At the PBEsol on HSE06 geometries level, interstitial Ta in diamond cubic Si in Fd-3m (charge +2, spin 3/2, about Td symmetry, nucleus: Si with 4 Si at 2.35 to 2.36 Å, 4.54 Å from the atom with the most spin, mean of 12 alike) (remark: sensitive to the k-mesh) shows a site spin magnetisation (Voronoi-cell integration) of 0.013 electrons. According to HSE, interstitial N in 4H-carborundum (4H polytype, charge +2, spin 1/2, about Cs symmetry, nucleus: Si with 3 C at 1.83 to 1.86 Å and 1 N at 1.84 Å, 1.84 Å from the atom with the most spin, mean of 2 alike) has a site spin magnetisation (Voronoi-cell integration) of -0.001 electrons, a s contribution to the site's PAW-sphere spin magnetisation of -0.001 electrons, a net p-electron spin within the atom's projector augmented-wave sphere of -0.004 electrons and a d-projected spin magnetization within the atom's PAW sphere of 0.003 electrons.